Calculated properties

r2SCAN run on heavily Sb-doped 4H-SiC (P6_3mc) with 6.25% substitution on the Si sublattice (3.0×10²¹ cm⁻³), periodic supercell, dopant charge state q = 0, k site next to 4 C, undoped r2SCAN cell parameters, site point group 3m, SOC not included (remark: the same calculation in HSE06 missed its lab check; another form is close in energy, and other methods may prefer it) finished: Drude effective mass in the c direction of the dopant-free host with the same number of electrons in rigid bands = 1.37 m_e, optical mass tensor component normal to c for undoped host bands rigidly filled to the same electron density = 0.388 m_e
LAK on r2SCAN geometries run on heavily sulfur-doped GaN (P63mc, 2.78% of the nitrogen replaced, 1.2×10²¹ dopant atoms/cm³), without spin-orbit coupling, periodic arrangement of neutral dopant atoms, undoped bulk r2SCAN cell dimensions (remark: the same calculation in HSE06 missed its lab check) finished: Drude effective mass in the c direction of the dopant-free host with the same number of electrons in rigid bands = 0.427 m_e, optical mass tensor component normal to c for undoped host bands rigidly filled to the same electron density = 0.478 m_e
LAK on r2SCAN geometries run on heavily As-doped 4H-SiC (P6_3mc) with 6.25% substitution on the Si sublattice (3.0×10²¹ cm⁻³), periodic supercell, dopant charge state q = 0, k site next to 4 C, undoped r2SCAN cell parameters, site point group 3m, SOC not included (remark: the same calculation in HSE06 missed its lab check; another form is close in energy, and other methods may prefer it) finished: Drude effective mass in the c direction of the dopant-free host with the same number of electrons in rigid bands = 1.39 m_e, optical mass tensor component normal to c for undoped host bands rigidly filled to the same electron density = 0.398 m_e
HSE06 on r2SCAN geometries run on InGaZnO4 (R3m) with Ge on 11.1% of the Ga sites (1.4×10²¹ cm⁻³), crystal with Ga and Zn in separate layers, periodic array of neutral dopants, at the undoped r2SCAN lattice, no spin-orbit coupling (remark: this method missed its lab check) finished: Drude effective mass in the c direction of the dopant-free host with the same number of electrons in rigid bands = 0.534 m_e, optical mass tensor component normal to c for undoped host bands rigidly filled to the same electron density = 0.424 m_e
LAK on r2SCAN geometries run on Be-substituted GaN (P63mc, Ga-site dopant fraction 1.39%, dopant density 6.1×10²⁰ cm⁻³), without spin-orbit coupling, periodic arrangement of neutral dopant atoms, undoped bulk r2SCAN cell dimensions (remark: the same calculation in HSE06 missed its lab check) finished: c-axis optical mass m*_opt (undoped host, rigid bands, same hole concentration) = 1.55 m_e, optical mass for E ⊥ c in the rigid-band model of the undoped crystal at matched hole density = 1.46 m_e
LAK on r2SCAN geometries run on rhombohedral (R3m) InGaZnO₄ in which 6.25% of the Zn is replaced by Si ([Si] = 7.7×10²⁰ cm⁻³), host crystal with unmixed Ga and Zn layers at its undoped r2SCAN lattice constants, regularly spaced neutral dopants on sites with mirror symmetry only, without spin-orbit effects (remark: the same calculation in HSE06 missed its lab check) finished: Drude effective mass in the c direction of the dopant-free host with the same number of electrons in rigid bands = 0.604 m_e, optical mass tensor component normal to c for undoped host bands rigidly filled to the same electron density = 0.456 m_e
r2SCAN run on rhombohedral (R3m) InGaZnO₄ in which 6.25% of the Ga is replaced by Ti ([Ti] = 7.7×10²⁰ cm⁻³), gallium and zinc occupying different crystal layers, neutral dopant superlattice, r2SCAN cell parameters of the undoped host, SOC excluded (remark: the same calculation in HSE06 missed its lab check) finished: Drude effective mass in the c direction of the dopant-free host with the same number of electrons in rigid bands = 0.395 m_e, optical mass tensor component normal to c for undoped host bands rigidly filled to the same electron density = 0.389 m_e
HSE06 on r2SCAN geometries run on H-substituted ZnO (P63mc, O-site dopant fraction 2.08%, dopant density 8.8×10²⁰ cm⁻³), periodically repeated neutral impurity with 3m point symmetry, at the pure host's r2SCAN lattice constants, SOC not included (remark: this method missed its lab check; another form is close in energy, and other methods may prefer it) finished: Drude effective mass in the c direction of the dopant-free host with the same number of electrons in rigid bands = 0.408 m_e, optical mass tensor component normal to c for undoped host bands rigidly filled to the same electron density = 0.425 m_e
LAK on r2SCAN geometries run on Ga-doped Si₃Ge (P-4m2, 2.08% of Ge sites substituted, 2.5×10²⁰ cm⁻³), ordered alloy, neutral dopants in a periodic supercell, undoped r2SCAN lattice parameters, without SOC (remark: the same calculation in HSE06 missed its lab check) finished: c-axis optical mass m*_opt (undoped host, rigid bands, same hole concentration) = 0.330 m_e, optical mass for E ⊥ c in the rigid-band model of the undoped crystal at matched hole density = 0.332 m_e
r2SCAN run on In-doped Si₃Ge (P-4m2, 2.08% of Si sites substituted, 7.5×10²⁰ cm⁻³), ordered alloy, periodic array of neutral dopants, site beside 2 Si and 2 Ge, at the undoped r2SCAN lattice, site symmetry mm2, no spin-orbit coupling (remark: the same calculation in HSE06 missed its lab check; another form is close in energy, and other methods may prefer it) finished: c-axis optical mass m*_opt (undoped host, rigid bands, same hole concentration) = 0.343 m_e, optical mass for E ⊥ c in the rigid-band model of the undoped crystal at matched hole density = 0.344 m_e
HSE06 on r2SCAN geometries run on H-doped InGaZnO₄ (R3m, 2.78% of O sites substituted, 1.4×10²¹ cm⁻³), crystal with Ga and Zn in separate layers, periodic array of neutral dopants, site beside 1 Ga and 3 Zn, at the undoped r2SCAN lattice, site symmetry m, no spin-orbit coupling (remark: this method missed its lab check) finished: Drude effective mass in the c direction of the dopant-free host with the same number of electrons in rigid bands = 0.534 m_e, optical mass tensor component normal to c for undoped host bands rigidly filled to the same electron density = 0.424 m_e
LAK on r2SCAN geometries run on Al-doped Si₃Ge (P-4m2, 2.08% of Si sites substituted, 7.5×10²⁰ cm⁻³), ordered alloy, periodic array of neutral dopants, site beside 2 Si and 2 Ge, at the undoped r2SCAN lattice, site symmetry mm2, no spin-orbit coupling (remark: the same calculation in HSE06 missed its lab check; another form is close in energy, and other methods may prefer it) finished: c-axis optical mass m*_opt (undoped host, rigid bands, same hole concentration) = 0.359 m_e, optical mass for E ⊥ c in the rigid-band model of the undoped crystal at matched hole density = 0.358 m_e
HSE06 on r2SCAN geometries run on ZnO (P63mc) with H on 6.25% of the O sites (2.6×10²¹ cm⁻³), periodic array of neutral dopants, at the undoped r2SCAN lattice, site symmetry 3m, no spin-orbit coupling (remark: this method missed its lab check; another form is close in energy, and other methods may prefer it) finished: Drude effective mass in the c direction of the dopant-free host with the same number of electrons in rigid bands = 0.538 m_e, optical mass tensor component normal to c for undoped host bands rigidly filled to the same electron density = 0.557 m_e
r2SCAN run on InGaZnO4 (R3m) with H on 6.25% of the O sites (3.1×10²¹ cm⁻³), crystal with Ga and Zn in separate layers, periodic array of neutral dopants, site beside 1 Ga and 3 Zn, at the undoped r2SCAN lattice, no spin-orbit coupling (remark: the same calculation in HSE06 missed its lab check) finished: Drude effective mass in the c direction of the dopant-free host with the same number of electrons in rigid bands = 1.01 m_e, optical mass tensor component normal to c for undoped host bands rigidly filled to the same electron density = 0.561 m_e
LAK on r2SCAN geometries run on heavily B-doped 4H-SiC (P6_3mc) with 2.08% substitution on the C sublattice (1.0×10²¹ cm⁻³), periodic supercell, dopant charge state q = 0, k site next to 4 Si, undoped r2SCAN cell parameters, site point group 3m, SOC not included (remark: the same calculation in HSE06 missed its lab check; another form is close in energy, and other methods may prefer it) finished: c-axis optical mass m*_opt (undoped host, rigid bands, same hole concentration) = 0.988 m_e, optical mass for E ⊥ c in the rigid-band model of the undoped crystal at matched hole density = 1.11 m_e
TASK on r2SCAN geometries run on SnO2 (P42/mnm) with Ta on 6.25% of the Sn sites (1.7×10²¹ cm⁻³), periodic array of neutral dopants, at the undoped r2SCAN lattice, no spin-orbit coupling (remark: the same calculation in HSE06 missed its lab check; dopant states pin the Fermi level, so the carrier count is an estimate) finished: Drude effective mass in the c direction of the dopant-free host with the same number of electrons in rigid bands = 0.376 m_e, optical mass tensor component normal to c for undoped host bands rigidly filled to the same electron density = 0.453 m_e
LAK on r2SCAN+rVV10 geometries run on 2H-MoSe₂ (P63/mmc) containing 2.0×10²¹ cm⁻³ substitutional Ta_Mo defects (12.5% of Mo sites), layered bulk crystal, periodic neutral dopants, pristine r2SCAN+rVV10 cell, no SOC (remark: the same calculation in HSE06 missed its lab check) finished: c-axis optical mass m*_opt (undoped host, rigid bands, same hole concentration) = 1.57 m_e, optical mass for E ⊥ c in the rigid-band model of the undoped crystal at matched hole density = 0.903 m_e
r2SCAN run on heavily scandium-doped ZnO (P63mc, 2.78% of the zinc replaced, 1.2×10²¹ dopant atoms/cm³), without spin-orbit coupling, periodic arrangement of neutral dopant atoms, undoped bulk r2SCAN cell dimensions (remark: the same calculation in HSE06 missed its lab check) finished: Drude effective mass in the c direction of the dopant-free host with the same number of electrons in rigid bands = 0.457 m_e, optical mass tensor component normal to c for undoped host bands rigidly filled to the same electron density = 0.477 m_e
HSE06 on r2SCAN geometries run on Si3Ge (P-4m2) with Sb on 12.5% of the Ge sites (1.5×10²¹ cm⁻³), ordered alloy, periodic array of neutral dopants, at the undoped r2SCAN lattice, no spin-orbit coupling (remark: this method missed its lab check) finished: Drude effective mass in the c direction of the dopant-free host with the same number of electrons in rigid bands = 0.470 m_e, optical mass tensor component normal to c for undoped host bands rigidly filled to the same electron density = 0.435 m_e
r2SCAN run on 4H-SiC (P63mc) at a substitutional B doping level of 7.6×10²⁰/cm³ (1.56% of Si lattice sites), neutral dopants periodically arranged on hexagonal sites (4 C neighbors, symmetry 3m), undoped lattice constants from r2SCAN, SOC omitted (remark: the same calculation in HSE06 missed its lab check; another form is close in energy, and other methods may prefer it) finished: c-axis optical mass m*_opt (undoped host, rigid bands, same hole concentration) = 1.07 m_e, optical mass for E ⊥ c in the rigid-band model of the undoped crystal at matched hole density = 1.12 m_e
LAK on r2SCAN geometries run on Bi-doped Si₃Ge (P-4m2, 6.25% of Ge sites substituted, 7.5×10²⁰ cm⁻³), ordered alloy, neutral dopants in a periodic supercell, undoped r2SCAN lattice parameters, without SOC (remark: the same calculation in HSE06 missed its lab check) finished: Drude effective mass in the c direction of the dopant-free host with the same number of electrons in rigid bands = 0.439 m_e, optical mass tensor component normal to c for undoped host bands rigidly filled to the same electron density = 0.465 m_e
HSE06 on r2SCAN geometries run on heavily lutetium-doped ZnO (P63mc, 6.25% of the zinc replaced, 2.6×10²¹ dopant atoms/cm³), without spin-orbit coupling, periodic arrangement of neutral dopant atoms, undoped bulk r2SCAN cell dimensions (remark: this method missed its lab check) finished: Drude effective mass in the c direction of the dopant-free host with the same number of electrons in rigid bands = 0.538 m_e, optical mass tensor component normal to c for undoped host bands rigidly filled to the same electron density = 0.557 m_e
LAK on r2SCAN geometries run on Si-doped InGaZnO₄ (R3m, 25% of Ga sites substituted, 3.1×10²¹ cm⁻³), gallium and zinc occupying different crystal layers, neutral dopant superlattice, r2SCAN cell parameters of the undoped host, SOC excluded (remark: the same calculation in HSE06 missed its lab check) finished: Drude effective mass in the c direction of the dopant-free host with the same number of electrons in rigid bands = 0.960 m_e, optical mass tensor component normal to c for undoped host bands rigidly filled to the same electron density = 0.555 m_e
LAK on r2SCAN geometries run on 4H-SiC (P63mc) with P on 2.08% of the Si sites (1.0×10²¹ cm⁻³), periodic array of neutral dopants, site beside 4 C (quasi-cubic), at the undoped r2SCAN lattice, site symmetry 3m, no spin-orbit coupling (remark: the same calculation in HSE06 missed its lab check; another form is close in energy, and other methods may prefer it) finished: Drude effective mass in the c direction of the dopant-free host with the same number of electrons in rigid bands = 0.625 m_e, optical mass tensor component normal to c for undoped host bands rigidly filled to the same electron density = 0.387 m_e